DFT results

1. Cs2LiMnH6 [P-3m1], O substituting for H, 8.33% O: PBEsol net magnetic moment of the simulation cell (spin only) 5 μB, largest atomic spin magnetic moment 2.499 μB
2. Bi4Y5Se [No. 87], (100)-oriented surface, 14.5 Å film: r2SCAN γ_surf 0.74 J m⁻²
3. Co4Ni3 [P63/m], (0001) surface, 5.9 Å film: PBEsol density of states within about 0.2 eV of the Fermi energy 1.115 states/eV per atom, DOS spin polarization near EF -74.89 %, largest atomic spin magnetic moment 1.786 μB
4. GeBi4Te7 [No. 164], Li-for-Bi substitution (site 2 of 2), 8.33% Li: optB88-vdW calculated largest energy gap near the Fermi level 0.471 eV, calculated electronic gap between occupied and empty levels 0.000 eV [experimental value: undoped GeBi4Te7 (P-3m1): band gap = 0.21 eV (electrical resistivity)]
5. Sr2P2O7 [No. 12]: r2SCAN calculated smallest direct gap 5.824 eV
6. GaPt2Mg [No. 194], (11-20)-oriented surface, 10.6 Å film: r2SCAN (remark: doubtful) density of states within about 0.2 eV of the Fermi energy 0.407 states/eV per atom
7. MgO [Ibam], S substituting for O (site 1 of 3), 1 in 24: SevenNet-0 (machine-learned potential) ΔE_sub 4.15 eV
8. Co2Ni2Cu [P-3m1]: PBEsol cell volume per atom 10.5 Å3/atom
9. rhombohedral SmOF: HLE17 calculated energy gap 0.00 eV
10. ZnRu6V5 [No. 65], (010)-oriented surface, 18.9 Å film: PBEsol electron work function 4.93 eV
11. SnF3 [No. 225]: r2SCAN (remark: doubtful) hole effective mass (harmonic mean over directions) 1.235 m₀
12. Zr8C3N2 [No. 12], P-for-C substitution (site 2 of 2), 1 in 6: r2SCAN ΔE_sub 0.72 eV